- clean (001)-oriented monoclinic HfO2 surface, surface Hf atom (bonded to 4 O, and to O of the adsorbate; 0.9 Å below the adsorbate-free surface's top heavy atom) beside intact adsorbed H2O2, coverage 0.95 per nm²: r2SCAN ΔSCF on r2SCAN+rVV10 geometries (remark: its lab check passed, but had no case like this; the surface is metastable, as it has a lower form; at best metastable, as a reacted form is lower; a bond of the surface opens; less sure for a transition metal in a compound) core-level Hf 4f7/2 binding-energy shift (relative to the substrate's own line) 0.23 eV, initial-state part of the Hf 4f7/2 shift (relative to the substrate's own line) -0.05 eV, final-state (screening) part of the Hf 4f7/2 shift (relative to the substrate's own line) 0.28 eV